K2Pd3Te4(001) surface [Fmmm, orthorhombic], 6.7 Å thick layer by HSE -> calculated band gap 1.23 eV
AlC4Zr6 [P21/m, monoclinic], Pb substitutional on Al (Pb_Al), 1 out of 4 by BLYP -> density of states within about 0.4 eV of the Fermi level 0.366 states/eV per atom
BaNiO3 [P63mc, hexagonal], Ru substitutional on Ni (Ru_Ni), 1 out of 6 by PBEsol+SOC -> net spin moment of the cell 1.989 μB, largest spin moment on one atom 1.323 μB, largest orbital moment on one atom, in size 0.101 μB
FeSiTi(010) surface [Pnma, orthorhombic], 5.8 Å thick layer by HSE (remark: doubtful: it includes the strain energy of another functional's geometry) -> surface energy 3.14 J/m2
Ge3LaOs(100) surface [I4mm, tetragonal], 17.7 Å thick layer by HSE -> density of states within about 0.2 eV of the Fermi level 0.315 states/eV per atom
As7B2Ga2In4N [P1, triclinic], near configuration by PET-MAD-S 1.6 (machine-learned potential) -> interaction energy of the pair (negative for attraction) 0.038 eV
NTi6 [P-31m, trigonal] by BEEF-vdW -> energy of formation -0.51 eV/atom
Ti6W3CoNi2 [Cmmm] by LDA (remark: doubtful: it includes the strain energy of another functional's geometry) -> energy of mixing from Ti2WCo and Ti2WNi in the P4/mmm structure -4.037 meV/atom
CaTlI3 [P21/m], sheet, 1 layer by HISS+SOC -> electron affinity 2.71 eV
MnFe4Co [P3m1] by MEAM (force field) -> lowest optical phonon at the zone centre (negative if imaginary) 58.05 cm⁻¹
M-type GdTaO4 [C2/c], F substituting for O (4-fold site), 1 in 16 by r²SCAN (remark: doubtful: it includes the strain energy of another functional's geometry) -> substitution energy 1.52 eV
C3Ga2Ti5 [R-3m, rhombohedral], neutral antisite Ga on the C sublattice (Ga_C) (site 2 of 2), 40-atom supercell, elemental reference states by r²SCAN -> defect formation energy 5.29 eV
BaSi2 [P6/mmm, hexagonal] by r²SCAN -> density of states within about 0.2 eV of the Fermi level 0.583 states/eV per atom, mean Fermi velocity 5.864 10⁵ m/s
Au2Bi4Rh [C2/m, monoclinic], neutral missing Au atom (v_Au) (next to 6 Bi and 2 Rh), calculated in a cell of 28 atoms by optB88-vdW -> density of states within about 0.4 eV of the Fermi level 0.502 states/eV per atom
AtNTh [P4/nmm, tetragonal] by rVV10 -> hole mass (harmonic mean over directions) 0.398 m_e, shear modulus (Hill average) 25.74 GPa, Young's modulus (Hill average) 63.39 GPa, elastic constant C11 129.3 GPa, elastic constant C12 34.87 GPa
Cu2Ni3(10-11) surface [R-3m, rhombohedral], 4.3 Å thick layer by GGA-PBEsol -> mean distance to the nearest neighbour 2.376 Å, distance between the film's outermost nuclei 3.412 Å, shortest distance between two atoms 2.352 Å
As2SSb4Te3 [Cm, monoclinic] by r2SCAN+D3(BJ) -> mean distance from S to its nearest neighbour 2.446 Å, mean distance from Te to its nearest neighbour 2.804 Å
As2P3SbSc6 [C2/m, monoclinic], neutral missing Sc atom (v_Sc) (next to 2 As, 3 P and 1 Sb), calculated in a cell of 36 atoms by vdW-DF2 -> density of states within about 0.4 eV of the Fermi level 0.277 states/eV per atom
LaPtSi2 [Cmcm, orthorhombic] by PET-OMat-S (machine-learned potential) -> energy of formation -1.05 eV/atom
Ti8Ta [I4/mmm] by MACE-MPA-0 (machine-learned potential) (remark: doubtful: it relaxed to a cell whose proportions differ from the given one's by over 8%) -> shear modulus (Hill average) 32.44 GPa, Young's modulus (Hill average) 88.84 GPa, elastic constant C11 158.6 GPa, elastic constant C12 85.41 GPa, elastic constant C13 99.83 GPa, elastic constant C33 132.3 GPa
Ga8Mg3Sr3 [C2/m, monoclinic], neutral missing Sr atom (v_Sr) (site 1 of 2), calculated in a cell of 28 atoms by r²SCAN -> mean outward shift of the defect site's first shell of neighbours -0.024 Å, largest shift of a host atom 0.081 Å
Cu2V3(001) surface [I4/mmm, tetragonal], 6.9 Å thick layer by GAM -> density of states within about 0.2 eV of the Fermi level 1.403 states/eV per atom
Ga6SSeTe4 [Cm, monoclinic], freestanding sheet, 2-layer by rev-vdW-DF2 (remark: doubtful) -> electron affinity 3.97 eV
CoMo2Ta6W3 [Immm, orthorhombic] by WC (remark: doubtful: it includes the strain energy of another functional's geometry) -> energy of mixing from Ta6Mo5Co and Ta6W5Co in the Immm structure 5.072 meV/atom
CdInSbSe [R3m] by GGA-PBEsol (remark: without LO-TO splitting) -> top optical phonon 185 cm-1
Ge2NbO8Y [I-4m2, tetragonal], Fe substitutional on Ge (Fe_Ge) (site 1 of 2), 1 out of 6 by HSE (remark: doubtful) -> calculated widest gap near the Fermi level 2.647 eV, net spin moment of the cell 4 μB
ScSiTe3 [P-31m, trigonal], freestanding sheet, 2-layer by r2SCAN+rVV10 -> electron affinity 4.77 eV
Ir4Al, (100) film, about 9 Å thick ({310} on the underlying cubic axes), with Co for the outermost Ir by GGA-PBEsol -> work function 4.72 eV
Cs2U2O7 [C2/m], neutral O vacancy (4-fold site), 33-atom cell by RS-DDH (remark: doubtful) -> calculated widest gap near the Fermi level 2.244 eV, calculated gap between filled and empty levels 1.309 eV, net spin moment of the cell 2 μB
SSeTe2W2 [P3m1, trigonal], Sb substitutional on Te (Sb_Te) (site 1 of 2), x_Sb = 25% by ωB97X -> calculated gap between filled and empty levels 0.000 eV
Li5O4Ru [C2/m, monoclinic] by GGA-PBEsol -> largest spin moment on one atom 2.134 μB
η-carbide-type Cu3OTi3 by LDA (remark: doubtful: the average over energy may be far from the value at the Fermi level itself, and can even change the other way) -> density of states within about 0.4 eV of the Fermi level 0.915 states/eV per atom